Relaxed structures from a DFT study of Sn on Cd's site in Mg3CdTe4 (P-43m)

They can include metastable forms and reference structures, such as a clean host or a free molecule. Learned potentials proposed many of the starting structures, and made any amorphous part.

A periodic cell (Cd5Mg18SnTe24, charge +2), relaxed in HSE06:
48
Lattice="6.4584 -6.4584 6.4584 6.4584 -6.4584 -6.4584 6.4584 12.9167 0" pbc="T T T"
Sn 12.916 6.456 -6.454
Te 8.069 -4.849 -4.85
Te 11.299 4.851 -4.851
Te 11.273 -1.661 -4.821
Te 8.1 1.662 -4.82
Mg 9.688 0.001 -3.259
Mg 9.741 -6.519 -3.19
Mg 6.4 -3.17 -3.194
Mg 12.97 3.174 -3.195
Mg 9.63 6.522 -3.191
Te 11.257 -4.806 -1.651
Te 8.113 -1.647 -1.664
Te 11.261 1.648 -1.662
Te 8.115 4.807 -1.655
Te 11.303 -11.305 -1.6
Te 4.817 -4.813 -1.636
Te 14.516 -1.618 -1.616
Te 4.856 1.617 -1.616
Te 14.554 4.815 -1.637
Te 8.067 11.304 -1.604
Mg 16.091 -3.273 -0.079
Mg 3.281 3.271 -0.078
Cd 6.457 -6.458 -0.001
Cd 12.908 -6.4 -0.003
Mg 9.694 -3.211 0.003
Cd 6.512 -0.018 -0.002
Cd 12.863 0.016 -0.001
Mg 9.677 3.213 -0.001
Cd 6.467 6.398 -0.005
Mg 9.645 -9.638 0.079
Mg 9.725 9.641 0.078
Te 11.273 -8.059 1.643
Te 8.087 -4.825 1.619
Te 4.844 -1.647 1.641
Te 11.272 -1.626 1.641
Te 8.099 1.63 1.64
Te 14.525 1.651 1.642
Te 11.283 4.827 1.616
Te 8.097 8.062 1.642
Mg 9.722 -6.371 3.206
Mg 6.541 -3.187 3.204
Mg 12.907 -3.217 3.219
Mg 9.684 0.001 3.23
Mg 6.463 3.218 3.22
Mg 12.825 3.188 3.203
Mg 9.646 6.371 3.204
Te 8.077 -1.609 4.851
Te 11.294 1.607 4.851

A periodic cell (Cd5Mg18SnTe24, charge +1, net moment 1 μB), relaxed in HSE06:
48
Lattice="6.4584 -6.4584 6.4584 6.4584 -6.4584 -6.4584 6.4584 12.9167 0" pbc="T T T"
Sn 6.469 -6.443 -6.45
Te 8.146 -4.766 -4.765
Te 11.295 -1.623 -4.812
Te 8.091 1.637 -4.808
Te 11.244 4.793 -4.786
Mg 9.736 -6.482 -3.182
Mg 6.43 -3.172 -3.185
Mg 12.918 -3.229 -3.226
Mg 9.693 0.004 -3.23
Mg 12.944 3.192 -3.197
Mg 9.645 6.492 -3.195
Te 11.237 -11.235 -1.672
Te 8.085 -8.082 -1.636
Te 4.831 -4.825 -1.637
Te 11.288 -4.812 -1.618
Te 8.103 -1.623 -1.624
Te 14.541 -1.626 -1.623
Te 4.83 1.631 -1.625
Te 11.278 1.639 -1.629
Te 8.094 4.818 -1.634
Mg 9.646 -9.648 0.04
Cd 6.457 -6.455 0.005
Cd 12.926 -6.438 0.006
Mg 3.267 -3.258 0.036
Mg 16.104 -3.263 -0.032
Mg 9.69 -3.22 0.01
Cd 6.485 0.017 0.004
Cd 12.89 -0.006 0.003
Mg 9.682 3.227 0.004
Mg 3.278 3.276 -0.029
Cd 6.464 6.444 -0.006
Te 11.285 -8.081 1.63
Te 8.085 -4.823 1.632
Te 4.832 -1.619 1.628
Te 11.275 -1.63 1.646
Te 8.098 1.642 1.647
Te 14.537 1.632 1.63
Te 11.281 4.832 1.628
Te 8.09 8.092 1.627
Mg 9.717 -6.415 3.203
Mg 6.496 -3.187 3.202
Mg 12.909 -3.223 3.229
Mg 9.683 0.002 3.233
Mg 12.865 3.195 3.201
Mg 9.649 6.419 3.203
Te 8.088 -1.625 4.838
Te 11.283 1.626 4.838
Te 14.587 4.783 4.783

A periodic cell (Cd5Mg18SnTe24), relaxed in HSE06:
48
Lattice="6.4584 -6.4584 6.4584 6.4584 -6.4584 -6.4584 6.4584 12.9167 0" pbc="T T T"
Te 11.323 -1.582 -4.817
Te 8.092 1.609 -4.796
Te 8.25 -4.67 -4.664
Te 11.187 4.719 -4.728
Mg 9.751 -6.45 -3.172
Mg 6.472 -3.17 -3.177
Mg 12.909 -3.217 -3.228
Mg 9.711 0.003 -3.208
Mg 12.933 3.205 -3.197
Mg 9.666 6.47 -3.205
Te 14.577 -1.651 -1.653
Te 8.087 -8.067 -1.639
Te 4.851 -4.829 -1.648
Te 11.331 -4.816 -1.592
Te 8.106 -1.594 -1.595
Te 11.299 1.629 -1.609
Te 4.809 1.662 -1.65
Te 8.079 4.828 -1.633
Mg 9.664 -9.658 -0.007
Cd 12.967 -6.481 0.001
Cd 6.465 -6.449 0.003
Mg 16.118 -3.274 0.002
Mg 3.276 -3.228 -0.024
Mg 9.691 -3.231 -0.004
Sn 0.031 0.03 -0.008
Cd 12.934 -0.041 -0.022
Cd 6.462 0.066 -0.009
Mg 9.691 3.244 -0.013
Mg 3.28 3.288 0.01
Cd 6.457 6.494 -0.035
Te 11.312 -8.108 1.606
Te 8.099 -4.816 1.63
Te 4.825 -1.586 1.601
Te 11.288 -1.64 1.626
Te 14.565 1.608 1.598
Te 8.097 1.673 1.636
Te 11.276 4.838 1.618
Te 8.08 8.136 1.584
Mg 9.734 -6.45 3.175
Mg 6.462 -3.179 3.173
Mg 12.92 -3.222 3.218
Mg 9.684 0.003 3.194
Mg 12.896 3.18 3.152
Mg 9.629 6.464 3.159
Te 14.651 4.704 4.66
Te 11.161 8.211 4.669
Te 8.117 -1.641 4.801
Te 11.263 1.64 4.792

A periodic cell (Cd5Mg18SnTe24, charge -1, net moment 1 μB), relaxed in HSE06:
48
Lattice="6.4584 -6.4584 6.4584 6.4584 -6.4584 -6.4584 6.4584 12.9167 0" pbc="T T T"
Te 11.462 4.999 -4.995
Te 8.147 1.669 -4.795
Te 8.238 -4.681 -4.472
Mg 12.816 3.305 -3.313
Mg 9.778 6.362 -3.313
Mg 12.867 -3.241 -3.231
Mg 9.704 -0.023 -3.235
Mg 6.46 3.227 -3.225
Mg 9.731 -6.535 -3.111
Mg 6.391 -3.177 -3.117
Te 17.456 1.752 -1.792
Te 8.22 10.998 -1.807
Te 11.281 1.638 -1.653
Te 8.115 4.823 -1.661
Te 11.317 -4.845 -1.567
Te 14.532 -1.708 -1.624
Te 8.088 -1.587 -1.585
Te 4.818 1.64 -1.634
Te 14.498 4.778 -1.606
Te 11.249 8.045 -1.608
Cd 6.44 6.445 -0.055
Mg 9.668 -3.243 0.003
Cd 6.437 0.032 0.026
Cd 12.913 -0.025 -0.049
Mg 3.15 3.15 0.022
Mg 9.677 3.215 -0.015
Cd 12.906 6.445 -0.01
Cd 12.982 -6.443 0.051
Mg 16.241 -3.137 0.093
Mg 16.083 3.239 0.074
Mg 9.694 9.622 0.066
Te 11.295 -8.07 1.636
Te 8.073 -4.839 1.629
Te 4.835 -1.637 1.644
Te 11.271 -1.64 1.632
Te 14.53 1.544 1.633
Te 8.084 1.649 1.65
Te 4.819 4.812 1.593
Te 11.26 4.806 1.635
Te 8.004 8.072 1.623
Mg 9.658 -0.02 3.23
Mg 12.854 3.12 3.181
Mg 9.57 6.399 3.183
Mg 9.644 -6.465 3.265
Mg 6.447 -3.281 3.278
Te 8.079 -1.643 4.839
Te 11.214 1.618 4.834
Sn 7.124 -5.799 5.818

A periodic cell (Cd5Mg18SnTe24, charge -2), relaxed in HSE06:
48
Lattice="6.4584 -6.4584 6.4584 6.4584 -6.4584 -6.4584 6.4584 12.9167 0" pbc="T T T"
Sn 13.312 6.014 -5.69
Te 11.283 -1.535 -4.807
Te 8.356 -4.411 -4.616
Te 10.857 4.466 -4.576
Mg 9.205 -6.839 -3.574
Mg 13.306 3.687 -3.544
Mg 12.79 -3.275 -3.215
Mg 6.488 -3.105 -3.152
Mg 9.745 0.142 -3.192
Mg 9.627 6.443 -3.173
Te 11.132 -4.987 -1.788
Te 4.899 -4.87 -1.664
Te 14.469 -1.644 -1.697
Te 4.806 1.678 -1.655
Te 11.449 1.785 -1.746
Te 8.172 11.192 -1.714
Te 8.151 -1.513 -1.586
Te 8.022 4.817 -1.583
Te 8.155 -8.141 -1.344
Cd 12.781 -6.467 -0.079
Mg 9.726 -3.29 -0.102
Mg 15.984 -3.304 -0.081
Cd 12.858 0.044 -0.066
Mg 9.762 3.223 -0.082
Mg 3.266 3.385 -0.067
Mg 3.283 -3.236 -0.041
Cd 6.472 0.091 0.011
Mg 16.266 3.06 0.037
Cd 6.435 6.523 0.012
Cd 6.463 -6.441 0.097
Te 14.447 -4.907 1.602
Te 8.104 -4.748 1.649
Te 11.267 -1.651 1.582
Te 4.884 -1.626 1.565
Te 8.105 1.727 1.623
Te 8.157 8.07 1.574
Te 11.269 -8.104 1.661
Te 14.523 1.579 1.654
Te 11.233 4.834 1.657
Mg 9.66 -6.447 3.21
Mg 12.919 -3.216 3.19
Mg 9.66 0.001 3.155
Mg 12.915 3.241 3.196
Mg 6.355 -3.252 3.258
Mg 9.692 6.52 3.283
Te 8.053 -1.59 4.756
Te 11.245 1.635 4.777
Te 11.351 8.009 4.836

A periodic cell (Cd5Mg18SnTe24, charge +2), relaxed in DD-RSH-CAM with forces of up to 0.10 eV/Å left:
48
Lattice="6.4584 -6.4584 6.4584 6.4584 -6.4584 -6.4584 6.4584 12.9167 0" pbc="T T T"
Sn 6.456 -6.457 -6.452
Te 8.057 -4.862 -4.861
Te 11.312 4.864 -4.861
Te 11.267 -1.665 -4.82
Te 8.104 1.666 -4.819
Mg 9.687 0.001 -3.256
Mg 9.742 -6.522 -3.192
Mg 6.394 -3.174 -3.195
Mg 12.976 3.176 -3.196
Mg 9.63 6.527 -3.193
Te 11.253 -4.806 -1.657
Te 8.113 -1.658 -1.67
Te 11.261 1.658 -1.668
Te 8.12 4.806 -1.661
Te 4.809 -4.807 -1.636
Te 1.601 -1.601 -1.591
Te 14.517 -1.623 -1.622
Te 4.855 1.623 -1.62
Te 17.77 1.6 -1.588
Te 14.563 4.809 -1.638
Mg 16.092 -3.271 -0.081
Mg 3.279 3.271 -0.08
Cd 6.458 -6.458 -0.003
Cd 12.908 -6.399 -0.003
Mg 9.694 -3.213 0.001
Cd 6.514 -0.017 -0.002
Cd 12.861 0.015 -0.002
Mg 9.677 3.214 -0.001
Cd 6.467 6.397 -0.004
Mg 9.647 -9.64 0.083
Mg 9.725 9.641 0.083
Te 11.266 -8.06 1.648
Te 8.089 -4.822 1.619
Te 4.845 -1.655 1.647
Te 11.267 -1.63 1.644
Te 8.103 1.632 1.644
Te 14.525 1.658 1.647
Te 11.28 4.825 1.618
Te 8.104 8.062 1.648
Mg 9.722 -6.365 3.206
Mg 6.544 -3.191 3.207
Mg 12.908 -3.216 3.217
Mg 9.684 0.001 3.231
Mg 6.461 3.216 3.217
Mg 12.822 3.192 3.206
Mg 9.647 6.368 3.205
Te 8.079 -1.611 4.847
Te 11.292 1.61 4.848

A periodic cell (Cd5Mg18SnTe24, charge +1, net moment 1 μB), relaxed in DD-RSH-CAM with forces of up to 0.14 eV/Å left:
48
Lattice="6.4584 -6.4584 6.4584 6.4584 -6.4584 -6.4584 6.4584 12.9167 0" pbc="T T T"
Sn 6.469 -6.444 -6.45
Te 8.139 -4.773 -4.772
Te 11.29 -1.628 -4.81
Te 8.096 1.642 -4.806
Te 11.251 4.8 -4.793
Mg 9.734 -6.48 -3.185
Mg 6.431 -3.176 -3.188
Mg 12.918 -3.229 -3.226
Mg 9.693 0.005 -3.23
Mg 12.943 3.195 -3.199
Mg 9.647 6.491 -3.198
Te 11.243 -11.242 -1.666
Te 8.091 -8.088 -1.64
Te 4.824 -4.82 -1.641
Te 11.284 -4.809 -1.623
Te 8.106 -1.628 -1.629
Te 14.545 -1.63 -1.627
Te 4.826 1.636 -1.628
Te 11.275 1.644 -1.634
Te 8.098 4.815 -1.638
Cd 6.457 -6.455 0.004
Cd 12.927 -6.438 0.006
Mg 3.264 -3.255 0.036
Mg 16.107 -3.26 -0.03
Mg 9.689 -3.221 0.01
Cd 6.485 0.017 0.004
Cd 12.89 -0.006 0.003
Mg 9.682 3.227 0.004
Mg 3.275 3.273 -0.027
Mg 16.108 3.266 0.039
Cd 6.464 6.444 -0.006
Te 11.279 -8.085 1.635
Te 8.089 -4.82 1.637
Te 4.828 -1.624 1.633
Te 11.271 -1.635 1.65
Te 14.542 1.638 1.635
Te 11.278 4.829 1.633
Te 8.095 8.096 1.632
Te 8.101 1.646 1.65
Mg 9.715 -6.416 3.205
Mg 6.494 -3.189 3.205
Mg 12.909 -3.223 3.229
Mg 9.683 0.002 3.233
Mg 12.866 3.198 3.204
Mg 9.652 6.42 3.205
Te 8.092 -1.63 4.834
Te 11.279 1.631 4.834
Te 14.581 4.79 4.79

A periodic cell (Cd5Mg18SnTe24), relaxed in DD-RSH-CAM:
48
Lattice="6.4584 -6.4584 6.4584 6.4584 -6.4584 -6.4584 6.4584 12.9167 0" pbc="T T T"
Te 11.317 -1.587 -4.812
Te 8.094 1.614 -4.799
Te 8.243 -4.674 -4.679
Te 11.187 4.723 -4.732
Mg 9.745 -6.445 -3.181
Mg 6.473 -3.175 -3.183
Mg 12.916 -3.218 -3.23
Mg 9.707 0.008 -3.209
Mg 12.929 3.208 -3.201
Mg 9.666 6.467 -3.207
Te 14.577 -1.646 -1.654
Te 4.808 1.658 -1.652
Te 8.09 -8.068 -1.645
Te 4.847 -4.829 -1.65
Te 11.329 -4.813 -1.599
Te 8.108 -1.597 -1.598
Te 11.297 1.63 -1.61
Te 8.08 4.826 -1.632
Mg 9.664 -9.661 -0.011
Cd 12.963 -6.478 -0.003
Cd 6.465 -6.449 0.002
Mg 16.119 -3.268 -0.001
Mg 3.27 -3.231 -0.023
Mg 9.694 -3.229 -0.002
Sn 0.03 0.034 -0.008
Cd 12.931 -0.039 -0.018
Cd 6.463 0.062 -0.009
Mg 9.691 3.243 -0.012
Mg 3.28 3.286 0.008
Cd 6.453 6.491 -0.032
Te 11.311 -8.11 1.606
Te 8.101 -4.814 1.633
Te 4.823 -1.59 1.601
Te 11.285 -1.64 1.633
Te 14.565 1.609 1.6
Te 8.102 1.666 1.637
Te 11.276 4.833 1.622
Te 8.081 8.132 1.588
Mg 9.731 -6.452 3.176
Mg 6.461 -3.181 3.175
Mg 12.919 -3.224 3.221
Mg 9.685 0.003 3.202
Mg 12.903 3.188 3.161
Mg 9.64 6.466 3.165
Te 4.712 -4.71 4.677
Te 14.651 4.714 4.671
Te 8.116 -1.645 4.799
Te 11.265 1.645 4.793

A periodic cell (Cd5Mg18SnTe24, charge -1, net moment 1 μB), relaxed in DD-RSH-CAM:
48
Lattice="6.4584 -6.4584 6.4584 6.4584 -6.4584 -6.4584 6.4584 12.9167 0" pbc="T T T"
Te 11.459 4.995 -4.989
Te 8.153 1.673 -4.791
Te 8.242 -4.676 -4.466
Mg 12.817 3.307 -3.313
Mg 9.778 6.363 -3.315
Mg 12.867 -3.241 -3.231
Mg 9.704 -0.023 -3.233
Mg 6.459 3.227 -3.225
Mg 9.731 -6.535 -3.113
Mg 6.389 -3.178 -3.117
Te 17.451 1.753 -1.796
Te 8.226 10.996 -1.811
Te 11.279 1.645 -1.657
Te 8.121 4.819 -1.667
Te 11.312 -4.843 -1.573
Te 14.537 -1.711 -1.63
Te 8.091 -1.593 -1.589
Te 4.813 1.642 -1.64
Te 14.503 4.776 -1.609
Te 11.244 8.047 -1.611
Cd 6.44 6.444 -0.056
Mg 9.668 -3.244 0.004
Cd 6.438 0.032 0.025
Cd 12.913 -0.026 -0.05
Mg 3.15 3.149 0.022
Mg 9.677 3.216 -0.014
Cd 12.906 6.445 -0.009
Cd 12.982 -6.443 0.05
Mg 16.241 -3.136 0.093
Mg 16.083 3.239 0.074
Mg 9.694 9.622 0.066
Te 11.293 -8.074 1.64
Te 8.076 -4.834 1.635
Te 4.833 -1.642 1.647
Te 11.264 -1.643 1.637
Te 14.533 1.549 1.636
Te 4.812 4.809 1.597
Te 11.257 4.801 1.642
Te 8.006 8.077 1.626
Te 8.091 1.652 1.654
Mg 9.658 -0.02 3.233
Mg 12.856 3.121 3.182
Mg 9.57 6.4 3.181
Mg 9.644 -6.466 3.264
Mg 6.445 -3.282 3.278
Te 8.082 -1.649 4.835
Te 11.211 1.624 4.829
Sn 7.125 -5.799 5.819

A periodic cell (Cd5Mg18SnTe24, charge -2), relaxed in DD-RSH-CAM with forces of up to 0.12 eV/Å left:
48
Lattice="6.4584 -6.4584 6.4584 6.4584 -6.4584 -6.4584 6.4584 12.9167 0" pbc="T T T"
Sn 13.305 6.022 -5.697
Te 11.28 -1.539 -4.807
Te 8.353 -4.416 -4.618
Te 10.861 4.47 -4.579
Mg 9.207 -6.837 -3.574
Mg 13.304 3.686 -3.543
Mg 12.792 -3.273 -3.219
Mg 6.489 -3.108 -3.156
Mg 9.743 0.14 -3.194
Mg 9.629 6.442 -3.176
Te 11.135 -4.977 -1.785
Te 4.895 -4.867 -1.67
Te 14.472 -1.65 -1.699
Te 4.802 1.683 -1.657
Te 11.439 1.783 -1.743
Te 8.173 11.192 -1.711
Te 8.153 -1.517 -1.59
Te 8.024 4.814 -1.587
Te 8.16 -8.146 -1.35
Cd 12.784 -6.471 -0.077
Mg 9.723 -3.288 -0.1
Mg 15.988 -3.301 -0.079
Cd 12.861 0.042 -0.064
Mg 9.76 3.225 -0.079
Mg 3.263 3.381 -0.064
Mg 3.283 -3.237 -0.042
Cd 6.47 0.09 0.012
Mg 16.266 3.06 0.039
Cd 6.435 6.524 0.012
Cd 6.464 -6.442 0.095
Te 14.45 -4.901 1.604
Te 11.264 -1.654 1.585
Te 4.879 -1.633 1.569
Te 8.108 1.729 1.625
Te 8.163 8.074 1.578
Te 11.265 -8.108 1.667
Te 8.108 -4.747 1.652
Te 14.527 1.585 1.66
Te 11.232 4.83 1.66
Mg 9.659 -6.447 3.213
Mg 12.919 -3.215 3.189
Mg 9.661 0.002 3.154
Mg 12.916 3.243 3.2
Mg 6.358 -3.253 3.258
Mg 9.691 6.517 3.282
Te 8.06 -1.594 4.752
Te 11.241 1.639 4.774
Te 11.345 8.015 4.83

A periodic cell (Cd5Mg18SnTe24, charge -2), relaxed in DD-RSH-CAM with forces of up to 0.13 eV/Å left:
48
Lattice="6.4584 -6.4584 6.4584 6.4584 -6.4584 -6.4584 6.4584 12.9167 0" pbc="T T T"
Sn 6.803 -6.105 -5.194
Te 11.09 4.558 -4.853
Te 8.067 1.526 -4.839
Te 8.873 -3.992 -4.478
Mg 9.401 -6.477 -3.359
Mg 6.426 -3.441 -3.336
Mg 9.79 6.4 -3.3
Mg 12.762 -3.249 -3.249
Mg 9.655 -0.106 -3.225
Mg 12.842 3.225 -3.232
Te 14.498 -1.681 -1.704
Te 4.85 1.625 -1.724
Te 8.104 4.838 -1.681
Te 11.223 -4.939 -1.637
Te 7.989 -1.66 -1.611
Te 11.24 1.57 -1.619
Te 14.506 4.749 -1.573
Te 11.23 8.072 -1.576
Mg 3.475 3.516 -0.246
Mg 16.045 -3.364 -0.109
Mg 9.645 -3.276 -0.064
Mg 3.19 -3.1 -0.068
Mg 16.197 3.116 -0.064
Cd 6.632 6.654 -0.064
Cd 12.851 -6.545 0.015
Cd 6.434 0.021 0.033
Cd 12.937 -0.033 -0.003
Mg 9.677 3.243 -0.031
Cd 12.901 6.441 0.032
Te 4.997 5.037 1.55
Te 11.262 -1.689 1.595
Te 14.572 1.587 1.634
Te 8.058 1.702 1.633
Te 11.248 4.796 1.65
Te 11.236 -8.177 1.654
Te 8.083 -4.821 1.651
Te 4.775 -1.587 1.658
Te 8.18 8.201 1.676
Mg 9.676 0.01 3.132
Mg 6.336 -3.293 3.237
Mg 12.956 -3.249 3.173
Mg 13.01 3.283 3.223
Mg 9.613 -6.546 3.253
Mg 9.726 6.503 3.276
Te 8.056 -1.597 4.701
Te 11.298 1.625 4.711
Te 14.439 4.912 4.883
Te 11.366 7.978 4.887
